Simulation summary

## gaseous Si(CH2tBu)Cl3, name: trichloro(neopentyl)silane
ωB97M-V without VV10//ωB97X-D3(BJ) results
dipole moment: 2.32 D

## gas-phase dissociative electron attachment e⁻ + HfCl(OMe) → HfCl⁻ + OCH3
B2GP-PLYP-D3(BJ)//ωB97X-D3(BJ) results
remark: not checked against measurements; the spin-orbit correction may lower a closed shell slightly too much
thermochemical threshold energy at 0 K: 5.15 eV

## pristine GaN(10-10), surface Ga atom (bonded to 4 N; 0.8 Å below the surface's top heavy atom; one of 6 alike)
HSE06 ΔSCF on r2SCAN+rVV10 geometries results
remark: its lab check passed, but had no case like this
core-level Ga 2p3/2 binding-energy shift (relative to the substrate's own line): -0.34 eV

## Ru⁺ production in the gas phase through e⁻ + RuO → Ru⁺ + O + 2e⁻
r2SCAN-D4//ωB97X-D3(BJ) results
remark: not checked against measurements; includes a large, rough spin-orbit shift; an atom's spin-orbit lowering may be too small
thermochemical threshold energy at 0 K: 12.75 eV

## gas-phase fragmentation [HfCl3(OH)]⁺ → [HfCl3]⁺ + OH
ωB97M-V//ωB97X-D3(BJ) results
remark: not checked against measurements
dissociation energy at 0 K: 2.50 eV

## amorphous In-Ga-Zn oxide (In:Ga:Zn = 5:1:6), Zn atom (bonded to 5 O; 3.98 Å from the defect) at an O vacancy (charge 0; the missing O was bonded to 1 In, 1 Ga and 2 Zn; nearest metals Ga at 1.5 Å, In at 2.0 Å, Zn at 2.1 Å, Zn at 2.8 Å and Zn at 2.9 Å)
r2SCAN meta-GGA results
remark: not checked against measurements; a learned potential made the glass; with the core hole its sign may differ
initial-state Zn 1s binding-energy shift (relative to its element's mean in the defect-free film): -0.16 eV
initial-state Zn 1s binding-energy shift (relative to the same atom without the defect): -0.46 eV

## tantalum incorporated on the nickel sublattice at the Σ5 (310) symmetric tilt grain boundary about [001] in CsCl-type NiAl, GB solute coverage = 1.29 atoms nm⁻²
DFT (PBEsol) results
remark: not checked against measurements
segregation energy from the same sort of site in bulk NiAl (negative if bound) (most stable site): -2.02 eV

## porous organosilicate glass (SiCOH) with a CH3:Si ratio of 2:3 (Si27C18O45H54 model), reaction Si-O + NH3 → Si-NH2 + H-O of one molecule with one Si-O bond, on average for 3 bonds taken as representative
PBE0-D3(BJ) on r2SCAN+rVV10 geometries results
remark: barely checked against measurements; the glass is a bond-switching model; probably about 0.2 eV too low, to judge by coupled cluster on molecules
transition-state energy (relative to the free gas and the empty glass): 1.62 eV
activation barrier (from the molecule's lowest state beside the bond): 1.76 eV

## amorphous Si3N4 with 4.3 NH2 and 4.3 NH per nm², C atom (in C6H10; bonded to 2 C, and to Si of the surface) of reacted 3-hexyne (inserted into a surface Si-N bond), coverage 0.86 per nm²
HSE06 ΔSCF on r2SCAN+rVV10 geometries results
remark: not checked against measurements; one small patch, and a learned potential made the glass; the surface is metastable, as it has a lower form; other products may be lower
core-level C 1s binding-energy shift (relative to C bonded to 2 C in gaseous hexyne): -2.86 eV

## post-reactive complex for NbCl5 + Zn(C2H5)2 → Nb(C2H5)Cl4 + Zn(C2H5)Cl (ligand exchange, gas phase), 2S+1 = 1
ωB97M-V//ωB97X-D3(BJ) results
remark: not checked against measurements
enthalpy at 298 K relative to the separated reactants: -120.6 kJ/mol

## Si1 Ti1 (space group Pnma, no. 62), boron at an interstitial site, P_B2H6 = P_H2 = 1 bar, solid solution only, compounds not considered
RPBE on rescaled r2SCAN geometries results
remark: not checked against measurements
log10 of the solubility in B atoms per host atom (100 °C): -12.6
log10 of the solubility in B atoms per host atom (400 °C): -4.9

## elementary step Mo(CH3NCH2)* → Mo* + CH3NCH2* on the Si-terminated Mo3Si(110) slab
harmonic transition-state theory on r2SCAN+rVV10//rev-vdW-DF2 results
remark: the same calculation in rev-vdW-DF2 missed its lab check on barriers
log10 of the forward rate constant in s⁻¹ (200 °C): 0.5
log10 of the forward rate constant in s⁻¹ (300 °C): 2.7
log10 of the forward rate constant in s⁻¹ (400 °C): 4.2
log10 of the backward rate constant in s⁻¹ (300 °C, per site at unit coverages): 7.4

## Cl2 adsorbate on the clean (0001) surface of ruthenium, coverage 0.99 per nm², reacted: split into 2 × Cl (on Ru), 1 Cl-Cl bond opened
RPBE results
remark: the same calculation in r2SCAN+rVV10 missed its lab check
reactive adsorption energy from the gas (negative if exothermic): -4.26 eV

## substitutional Cl on the O site in amorphous In-Ga-O (In:Ga = 3:1), site: O, original coordination: 2 Ga (1.84, 1.88 Å) + 1 In (2.18 Å), Fermi level: CBM, reference states: ½Cl2 and ½O2
HSE06 (relaxed in HSE06) results
remark: a learned potential made the glass; not checked against measurements; one site in one model; the ion has left its site, so it's more like an interstitial near a neutral vacancy
formation energy (charge -1): 3.68 eV

## isolated system of one neutral bromine atom and one neutral rhodium atom, μ < 0 if Rh is δ−, lowest-energy electronic solution found
scalar-relativistic r2SCAN results
dipole moment (0.9 Å apart): 0.46 D
dipole moment (1 Å apart): 1.10 D
dipole moment (1.1 Å apart): -0.02 D
dipole moment (1.2 Å apart): -0.07 D
dipole moment (1.3 Å apart): 0.42 D
dipole moment (1.4 Å apart): 0.71 D

## neighbouring upper- and lower-sublayer S vacancies in free-standing monolayer 1T-ZrS2
HSE06 hybrid DFT results
remark: depends on the cell's size; the same atoms are lower as another defect; not checked against measurements
formation energy when neutral (from α-S): 7.26 eV
formation energy when neutral (Zr-rich): 1.97 eV
formation energy when neutral (S-rich): 7.26 eV

## IrO(acac) on Ir(211), acac: acetylacetonate
rev-vdW-DF2 results
net Bader charge on the adsorbate: -0.88 e
work function change on adsorption (one adsorbate per 1.09 nm²): -0.68 eV
highest harmonic wavenumber of the adsorbate: 3083 cm-1

## Ge-doped rutile TiO2 (1 Ge replacing Ti in 8 formula units), (110) film at +2% biaxial strain, space group Cm, the ideal rutile cell's axes a ≤ b, single domain at 0 K and fixed strain
DFT (PBEsol) results
remark: the same calculation in r2SCAN+rVV10 missed its lab check; a very soft mode makes the permittivity uncertain normal to the film; functionals disagree on whether it's polar; for one orientation of the dopants; the soft mode is very sensitive to the pseudopotentials; the cell is polar, so this may be a frozen ferroelectric's response; undoped rutile TiO2 comes out much too soft
mean static permittivity: 261
static permittivity normal to the film: 291
static permittivity along a: 247
static permittivity along b: 247
static permittivity along c: 290

## hydroxylated α-cristobalite SiO2(101) with 4.9 single silanols per nm², reaction O-H* + SiHCl3 → O-SiHCl2* + HCl (first ligand exchange), 1.63 nm² slab cell
RPBE//r2SCAN+rVV10 results
remark: r2SCAN+rVV10 missed its lab check on barriers
activation barrier (from the adsorbed state): 0.94 eV
transition-state energy (relative to the separated reactants): 1.14 eV
reverse barrier (from the adsorbed products): 1.21 eV
overall barrier (largest rise from any state to a later one, desorption included): 1.15 eV

## TiN(111), with a full layer of O in the places of the next N, and H on one O in three, reaction O-H* + HfCl4 → O-HfCl3* + HCl (first ligand exchange), 0.93 nm² slab cell
r2SCAN+rVV10 results
zero-point correction to the activation barrier (from the adsorbed state): -0.12 eV
zero-point correction to the transition-state energy (relative to the separated reactants): -0.10 eV
zero-point correction to the adsorption energy before reaction: 0.02 eV
zero-point correction to the reaction energy (from the separated reactants to the separated products): -0.13 eV

## SiF2-Si + F⁻ reaction in water (Si–Si cleavage, (100)-like edge of the H-capped Si10 cage), explicit solvation by 3 further H2O, 1 mol dm⁻³ etchant, by an associative mechanism
ωB97M-V/SMD//B3LYP-D4 results
remark: this method missed its lab check
electronic energy of the reactant complex relative to the separated reactants: -25.9 kJ/mol
electronic energy of the first intermediate relative to the separated reactants (adduct): -86.0 kJ/mol
electronic energy of the second transition state relative to the separated reactants (Si-O forms and Si-Si breaks): -40.7 kJ/mol
electronic energy of the second intermediate relative to the separated reactants (with the bond broken and a new group on the center): -49.1 kJ/mol
electronic energy of the third transition state relative to the separated reactants (H transfer): -39.4 kJ/mol
electronic energy of the product complex relative to the separated reactants: -181.3 kJ/mol

## RuAl(110) with 4.0 Br per nm² on its terrace, etch step *AlBr + *Br → AlBr2(g) (the Al is an adatom, and takes Br from the terrace), 1.00 nm² cell
rev-vdW-DF2//r2SCAN+rVV10 results
remark: not checked against measurements; its electronic state is in doubt; r2SCAN+rVV10's magnetism here may be an artefact
reaction energy (to the adsorbed product in its lowest form found): 0.33 eV

## Si, aluminum at a substitutional site next to indium at a substitutional site, charge -1, spin 1/2, about C3v symmetry, nucleus: Si with 3 Si at 2.33 to 2.34 Å and 1 In at 2.52 Å, 4.17 Å from the atom with the most spin, mean of 3 alike
HSE06 hybrid DFT results
remark: the isotropic part lacks core polarization
principal ²⁹Si hyperfine value (smallest in size): -2.07 MHz
principal ²⁹Si hyperfine value (middle in size): -2.75 MHz
principal ²⁹Si hyperfine value (largest in size): -12.5 MHz

## B2 PdAl (space group Pm-3m), r2SCAN structure
HSE06 + Boltzmann transport with a constant mean free path results
remark: not checked against measurements
transverse orbital magnetoresistance Δρ/ρ (averaged over three axes, with field times mean free path at 100 T nm): 0.65 %
transverse orbital magnetoresistance Δρ/ρ (averaged over three axes, with field times mean free path at 1000 T nm): 14 %
longitudinal orbital magnetoresistance Δρ/ρ (averaged over three axes, with field times mean free path at 100 T nm): 0.12 %
longitudinal orbital magnetoresistance Δρ/ρ (averaged over three axes, with field times mean free path at 1000 T nm): 5.5 %